{"compound": "Pt(111) (Fm-3m)/GaPO4(10-10) (P3121), lattice match 3", "method": "r²SCAN+rVV10 with HSE06 band edges", "remark": "this method failed a lab check: a barrier's change between two metals on one substrate", "n-type Schottky barrier height [eV]": 1.95, "p-type Schottky barrier height [eV]": 4.77}
{"compound": "Zr2InN(0001) (P63/mmc)/RbIO3(11-20) (R3m)", "method": "r²SCAN+rVV10 with HSE06 band edges", "remark": "this method failed a lab check: a barrier's change between two metals on one substrate", "n-type Schottky barrier height [eV]": 1.23, "p-type Schottky barrier height [eV]": 2.36}
{"compound": "1L α-In2Se3 (tetrahedral In down)/Tl(0001)", "method": "r²SCAN+rVV10 with HSE06 band edges", "remark": "this method failed a lab check: a barrier's change between two contacts, against spectra", "n-type Schottky barrier height [eV]": 0.0426, "p-type Schottky barrier height [eV]": 1.50}
{"compound": "NbN(100) (Fm-3m)/InAs(100) (F-43m)", "method": "r²SCAN+rVV10 with HSE06 band edges", "remark": "this method failed a lab check: a barrier's change between two metals on one substrate", "n-type Schottky barrier height [eV]": -0.306, "p-type Schottky barrier height [eV]": 0.597}
{"compound": "Ta2C(0001) (P-3m1)/BaMg2Sb2(0001) (P-3m1)", "method": "r²SCAN+rVV10 with HSE06 band edges", "remark": "this method failed a lab check: a barrier's change between two metals on one substrate", "n-type Schottky barrier height [eV]": 0.132, "p-type Schottky barrier height [eV]": 1.03}
{"compound": "CaSi/Ge(110) Schottky junction", "method": "r²SCAN with HSE06 band edges", "n-type Schottky barrier height [eV]": 0.578, "p-type Schottky barrier height [eV]": 0.0750}
{"compound": "Mo(110)–B2O3(01−11) (trigonal boria structure) interface", "method": "r²SCAN+rVV10 with HSE06 band edges", "n-type Schottky barrier height [eV]": 3.26}
{"compound": "Co2MnGe(110) (Fm-3m)/InGaP2(100) (P-4m2) [zincblende (110)]", "method": "r²SCAN+rVV10 with HSE06 band edges", "remark": "this method failed a lab check: a barrier's change between two metals on one substrate", "n-type Schottky barrier height [eV]": 0.430, "p-type Schottky barrier height [eV]": 1.35}
{"compound": "YSi2(101) (I41/amd)/Bi2Se3O10(100) (C2/c)", "method": "r²SCAN+rVV10 with HSE06 band edges", "remark": "this method failed a lab check: a barrier's change between two metals on one substrate", "n-type Schottky barrier height [eV]": 1.49, "p-type Schottky barrier height [eV]": 3.20}
{"compound": "ZrSiSe(001) (P4/nmm)/TlInTe2(110) (I4/mcm)", "method": "r²SCAN+rVV10 with HSE06 band edges", "remark": "this method failed a lab check: a barrier's change between two metals on one substrate", "n-type Schottky barrier height [eV]": 0.957, "p-type Schottky barrier height [eV]": -0.0447}
{"compound": "PrMg2(111) (Fd-3m)/InGaN2(100) (Pmc21) [wurtzite (11-20)]", "method": "r²SCAN+rVV10 with HSE06 band edges", "remark": "this method failed a lab check: a barrier's change between two metals on one substrate; 4f levels left out", "n-type Schottky barrier height [eV]": 0.471, "p-type Schottky barrier height [eV]": 1.12}
{"compound": "HfW2(111) (Fd-3m)/KNdTe2(0001) (R-3m)", "method": "r²SCAN+rVV10 with HSE06 band edges", "remark": "this method failed a lab check: a barrier's change between two metals on one substrate; 4f levels left out", "n-type Schottky barrier height [eV]": 1.72, "p-type Schottky barrier height [eV]": -0.135}